formula	symmetry	system	method	remark	result
clean W(110)	-	reaction SiMe2(NMe2)2 → SiMe2(NMe2)* + NMe2* (SiMe2(NMe2)2 = bis(dimethylamino)dimethylsilane), 1.13 nm² slab cell, gas phase at 10 Pa	transition-state theory on optB88-vdW//r²SCAN+rVV10	r2SCAN+rVV10 missed its lab check on sticking probabilities; crowded by its periodic images	base-10 logarithm of the per-site net rate in s⁻¹ at 150 °C, assuming no competing reactions 4.3; base-10 logarithm of the per-site net rate in s⁻¹ at 250 °C, assuming no competing reactions 4.3; base-10 logarithm of the per-site net rate in s⁻¹ at 350 °C, assuming no competing reactions 4.2; base-10 logarithm of the per-site net rate in s⁻¹ at 450 °C, assuming no competing reactions 3.1
three-pulse thermal ALD process for MoSi2 with MoBr4 first, SiCl4 second and H2 third on Si-terminated tetragonal MoSi2(112)	-	doses: 10 Pa for 2 s then 100 Pa for 10 s then 100 Pa for 10 s, with 5 s purges	a mean-field microkinetic model on RPBE//rev-vdW-DF2 (worse than guessing on published processes)	this model missed its lab check; growth from the precursor alone may be false; some by-products' volatility is assumed; no growth of MoSi2; that may be false, as this functional puts deposition too far uphill	net Mo gain per ALD cycle at a substrate temperature of 200 °C 0.00 atoms/nm²; net Si gain per ALD cycle at a substrate temperature of 200 °C 0.00 atoms/nm²; net Mo gain per ALD cycle at a substrate temperature of 300 °C -0.0069 atoms/nm²; net Si gain per ALD cycle at a substrate temperature of 300 °C -0.014 atoms/nm²; net Mo gain per ALD cycle at a substrate temperature of 400 °C -0.13 atoms/nm²; net Si gain per ALD cycle at a substrate temperature of 400 °C -0.26 atoms/nm²
Si(100)-(2×1), with one Cl on each dimer atom	-	etch step (*Si)SiCl3 + Cl2(g) → *SiCl + SiCl4(g) (Cl2 breaking the last Si-Si back bond; once the site has reacted with 2 Cl2; Ge in place of one of the site's Si neighbours), 1.18 nm² cell	r²SCAN+rVV10	includes the strain of a crowded layer	d(Si–Cl) of the new bond in the product 2.05 Å
I adatom overlayer on Co/Si-terminated CoSi(100)	-	1.17 nm² surface supercell	rev-vdW-DF2	-	Φ at 0.9 adsorbates per nm² 4.92 eV; adsorbate Bader charge, averaged over the adlayer, at 0.9 adsorbates/nm² -0.29 e; Φ at 1.7 adsorbates per nm² 5.05 eV; adsorbate Bader charge, averaged over the adlayer, at 1.7 adsorbates/nm² -0.31 e; Φ at 2.6 adsorbates per nm² 5.12 eV; adsorbate Bader charge, averaged over the adlayer, at 2.6 adsorbates/nm² -0.29 e
reaction AlCpI2* → AlCpI* + I* on Al-terminated Al3Ti(110)	-	-	optB88-vdW//rev-vdW-DF2	this method puts whole depositions too far uphill	surface reaction energy ΔE, each adsorbate in its own cell 0.05 eV
gas-phase reaction e + W(CO)5(PH3) → PH3⁺ + W(CO)5 + 2e	-	-	PBE0-D3(BJ)//ωB97X-D3(BJ)	not checked against measurements	minimum energy thermochemically required for the reaction at 0 K 11.46 eV
H-covered Ge(100)-p(2×1) with all dimers doubly occupied (one H per dimer Ge)	-	surface Ge atom (bonded to H and 3 Ge; level with the surface's top heavy atom; one of 8 alike)	HSE06 ΔSCF on r²SCAN+rVV10 geometries	a 3p hole stands in for the 3d one	vacuum-referenced Ge 3d5/2 core-level binding energy calibrated against one experimental peak 33.86 eV; Ge 3d5/2 CLS relative to the substrate component 0.15 eV
the aqueous cleavage of the As-O bond of As(OH)2-OAs(OH)2 (a cluster model of the native oxide of a III-V compound of As) by HF2⁻	-	3 further explicit waters, etchant at 1 mol/L, direct path with no adduct	PBE0-D3(BJ)/SMD//B3LYP-D4	this method missed its lab check	Gibbs free energy barrier at 25 °C (largest rise from the reactants or any preceding minimum) 59.4 kJ/mol; log10 of the Eyring rate constant per bond (s⁻¹) at 25 °C and 1 M etchant 2.4
amorphous In-Zn-O with In:Zn = 1:2	-	In atom (bonded to 6 O at 2.14 to 2.27 Å) (the higher in coupling of 2 such), quenched sample no. 2, free of defects	r²SCAN with semicore states	such values missed their lab check, which had only other elements; a learned potential made the glass	¹¹⁵In NMR quadrupolar coupling parameter C_Q 121 MHz
Co	P63/mmc	randomly placed interstitial C atoms, 3.1 per 100 lattice sites, begun with parallel moments	LDA on PBEsol geometries	-	density of states at the Fermi level 0.87 states/(eV atom)
gas-phase dissociative ionization e⁻ + Ta(O)Me → TaO⁺ + CH3 + 2 e⁻	-	-	r²SCAN-D4//ωB97X-D3(BJ)	not checked against measurements	minimum energy thermochemically required for the reaction at 0 K 10.50 eV
amorphous SiO_x network with stoichiometry x = 1.5 (represented by Si44O66)	-	reaction Si-Si + HF → Si-F + H-Si of one molecule with one Si-Si bond, breaking one 2.33 Å bond picked to give a low-energy transition state, where the target Si bonds to 2 O and 2 Si and the outgoing Si to 2 O and 2 Si, making angles of 101°, 111° and 122° with the bond being broken	PBE0-D3(BJ) on r²SCAN+rVV10 geometries	barely checked against measurements; the glass is a bond-switching model; probably about 0.2 eV too low, to judge by coupled cluster on molecules; the highest of 2 saddles	energy of the transition state with respect to the separated reactants (free molecule and glass) 0.84 eV; barrier to reaction from the molecule's energetically most favourable state beside the bond 1.18 eV
cubic SrTiO3	-	Zr_{Sr} center	HSE06 + a hydrogenic model with r²SCAN's band mass	less sure for a partly filled d or f shell; the host's gap is unsure	ε(+/2+) − E_v 3.33 eV; E_c − ε(+/2+) 0.00 eV; ε(0/+) − E_v 3.33 eV; E_c − ε(0/+) 0.00 eV
clean Pd(111)	-	reaction MoO2Cl2 → MoO2Cl* + Cl* (dissociative adsorption), surface cell area 1.05 nm²	rev-vdW-DF2//r²SCAN+rVV10	r2SCAN+rVV10 missed its lab check on barriers; a barrierless path may exist; its electronic state is in doubt	activation energy with respect to the adsorbed reactant 0.00 eV; E_TS relative to separated reactants -1.21 eV; energy barrier of the reverse step 0.42 eV; overall barrier height, largest energy difference between any state and a later, higher one 0.00 eV
non-crystalline In–Ga–Zn oxide with [In]:[Ga]:[Zn] = 1:3:6	-	O atom (bonded to 2 Ga and 1 Zn at 1.82 to 2.02 Å), quenched sample no. 1, free of defects	r²SCAN with semicore states	such values missed their lab check; a learned potential made the glass	¹⁷O quadrupole coupling constant (C_Q) 4.90 MHz
β-Si3N4(0001) slab carrying 6.0 OH and 6.0 NH surface groups per nm²	-	reaction O-H* + MoCl5 → O-MoCl4* + HCl at a full inhibitor layer of (dimethylamino)trimethylsilane (bound by SiMe3(NMe2) + H* → SiC3H9* + C2H7N; 2.0 per nm²), less one molecule per cell,, 1.50 nm² slab cell, gas phase at 10 Pa	transition-state theory on r²SCAN+rVV10	not checked against measurements; from a constrained structure, not a true saddle; the slab has a lower form; with estimated vibrations	Arrhenius activation energy at 400 °C, relative to the adsorbed state 1.16 eV; log₁₀ of the Arrhenius prefactor for the surface reaction starting from the adsorbed state, in s⁻¹, at 400 °C 13.2; log10 of the rate constant from the adsorbed state in s⁻¹ at 400 °C 4.5; log10(k_rev/s⁻¹) at 400 °C 8.1; log10 of the reactive sticking coefficient at 400 °C -2.9
P21/c Hf0.5Zr0.5O2 with 6.25% of the cations replaced by Y, charge-balanced by O vacancies at 1.56% site concentration	-	epitaxial constraint: polar phase (001), biaxial strain -1%, orientation of lowest energy for this phase, 1 SQS, Hf15Zr15Y2O63	HSE06 on r²SCAN+rVV10 geometries	not checked against measurements	calculated band gap (counting any defect levels) 5.29 eV
amorphous InGaZnO4	-	O atom (neighbours Ga at 1.86 Å (which has 4 O), Zn at 1.91 Å (4 O), Zn at 1.97 Å (4 O); 2.43 Å from the defect) at interstitial H (charge 0; as H on metal; nearest metals Zn at 1.8 Å, Zn at 2.7 Å, Ga at 3.0 Å, Ga at 3.3 Å and Ga at 3.3 Å)	HSE06 on r²SCAN geometries	a learned potential made the glass; this form is never the stable one in HSE06	¹⁷O a_iso -52.3 MHz; smallest-magnitude principal value of the ¹⁷O hyperfine tensor -34.3 MHz; principal value of A(¹⁷O) with the second-largest magnitude -35.0 MHz; oxygen-17 principal hyperfine parameter A of largest magnitude -87.5 MHz
densified non-crystalline SiO2	-	reaction Si-O + H2O → Si-OH + H-O of one molecule with one Si-O bond, mean from a sample of 3 typical bonds	r²SCAN on r²SCAN+rVV10 geometries	barely checked against measurements; the glass is a bond-switching model; probably about 0.2 eV too low, to judge by coupled cluster on molecules; at some sites the attacked bond doesn't fully break	energy of the transition state with respect to the separated reactants (free molecule and glass) 1.81 eV
the gas-phase dissociative electron attachment e⁻ + SiMe2Et → SiMe2 + C2H5⁻	-	-	PBE0-D3(BJ)//ωB97X-D3(BJ)	not checked against measurements	minimum energy thermochemically required for the reaction at 0 K 3.01 eV
a free-standing (101) film of 12 cation layers cut from polar orthorhombic (Pca21) ZrO2	-	polar axis c, bare, faces named by its polarization as cut	r²SCAN+rVV10	not checked against measurements; the film left that phase as it relaxed, and what it became depends on the search	bond length averaged over cation layer 7 counting inward from the face toward which the polarization points 2.152 Å; bond length averaged over cation layer 8 counting inward from the face toward which the polarization points 2.155 Å; bond length averaged over cation layer 9 counting inward from the face toward which the polarization points 2.141 Å; bond length averaged over cation layer 10 counting inward from the face toward which the polarization points 2.144 Å; bond length averaged over cation layer 11 counting inward from the face toward which the polarization points 2.106 Å; bond length averaged over cation layer 12 counting inward from the face toward which the polarization points 2.081 Å
WAlB MAB phase	-	-	r²SCAN + Boltzmann transport	this method missed its lab check	electron-phonon resistivity at 373 K along [100] 15.7 μΩ-cm; phonon-limited electrical resistivity along b at 373 K 74.6 μΩ-cm; electron-phonon resistivity at 373 K along [001] 26.9 μΩ-cm; direction-averaged phonon-limited resistivity at 373 K 26.3 μΩ-cm
amorphous Si2N2O (1.7 NH2/nm², 3.4 OH/nm², 3.4 NH/nm²)	-	reaction N-H* + Si2H6 → N-SiH2(SiH3)* + H2, 1.18 nm² slab cell, gas phase at 10 Pa	transition-state theory on ωB97M-V//r²SCAN+rVV10	r2SCAN+rVV10 missed its lab check on sticking probabilities; its edge-sharing tetrahedra may be unusually reactive; one patch of a glass that a learned potential made; the slab has a lower form; with estimated vibrations	base-10 logarithm of the per-site net rate in s⁻¹ at 150 °C, assuming no competing reactions -14.3; base-10 logarithm of the per-site net rate in s⁻¹ at 250 °C, assuming no competing reactions -11.7; base-10 logarithm of the per-site net rate in s⁻¹ at 350 °C, assuming no competing reactions -9.9; base-10 logarithm of the per-site net rate in s⁻¹ at 450 °C, assuming no competing reactions -8.5
cubic Mo	Im-3m, No. 229	solute Ti atoms	PBEsol on r²SCAN geometries	the same calculation in r2SCAN missed its lab check on differences between solutes	Q_vac (equilibrium, from the most stable site) 4.38 eV
gas-phase ion-pair formation e⁻ + RhCp(SMe2) → RhCp⁻ + Me2S⁺ + e⁻	-	-	ωB97M-V//ωB97X-D3(BJ)	not checked against measurements; a ground state's spin is unsure	minimum energy thermochemically required for the reaction at 0 K 9.28 eV
the reaction SiBrCl* → SiBr* + Cl* on Si/Ti-terminated C54-TiSi2(131) (axes a < b < c)	-	-	harmonic transition-state theory on RPBE//rev-vdW-DF2	-	base-10 logarithm of the forward reaction rate constant in s⁻¹ at 200 °C 11.4; base-10 logarithm of the forward reaction rate constant in s⁻¹ at 300 °C 11.9; base-10 logarithm of the forward reaction rate constant in s⁻¹ at 400 °C 12.2
Si0.5Ge0.5(100)-(2×1) slab with one H adsorbed on each atom of the surface dimers	-	reaction Si-H* + SiHCl3 → Si-Cl* + SiH2Cl2, 1.22 nm² surface unit cell	rev-vdW-DF2//r²SCAN+rVV10	r2SCAN+rVV10 missed its lab check on barriers; one random arrangement of the alloy	energy barrier with respect to the adsorbed state 1.43 eV; E_TS relative to the separated reactants 1.12 eV
cluster of 2 Pt atoms on a single layer of 1T-HfS2	-	best structure found, including reacted configurations	rev-vdW-DF2	the same calculation in r2SCAN+rVV10 missed its lab check; it reacts with the surface, and a lower structure may well be missing	E_b/n relative to isolated adatoms (positive = attractive) 0.12 eV; formation energy per atom with respect to bulk metal 1.17 eV
the reaction AlCl2F* → AlCl2* + F* on Al/Ir-terminated IrAl(110)	-	-	rev-vdW-DF2	this method puts whole depositions too far uphill	surface reaction energy ΔE, each adsorbate in its own cell 0.75 eV
reaction of TiCl4 with Si2H6 to form Ti(SiH3)Cl3 and SiH3Cl in the gas phase	-	-	PBE0-D3(BJ)//ωB97X-D3(BJ)	not checked against measurements	heat of reaction ΔH at 298 K 73.0 kJ/mol
unsaturated bond on a Si atom bonded to three N atoms, close to the interface of Si3N4 on the polar faces of GaN	-	5.1 Å into the amorphous Si3N4 from interface 2, the N face, (000-1), of GaN against Si3N4, total charge 0, reaction: Si-H → bare Si + H on a nearby anion	hybrid DFT (HSE06)	one path at one site in one model; more than one step, with one saddle converged; not checked against measurements	ΔE‡ (forward) 2.05 eV; E_TS − E_FS 0.65 eV
acid hydrolysis of the Si–O bond in the SiO2 cluster model SiF3-OSi(OH)3 by aqueous H3O⁺	-	3 extra explicit H2O, [etchant] = 1 M, associative pathway	LC-ωPBE-D3(BJ)/SMD//B3LYP-D4	this method missed its lab check; probably too high, as the hydronium must stay beside the bond	Gibbs free energy barrier at 25 °C (largest rise from the reactants or any preceding minimum) 72.7 kJ/mol; log10 of the Eyring rate constant per bond (s⁻¹) at 25 °C and 1 M etchant 0.1